Crystal, Space group, Functional, Mean separation ⟨d⟩ between germanium and its 4 closest neighbors [Å]
Mg2GeSiN4, Pc, PBEsol, 1.858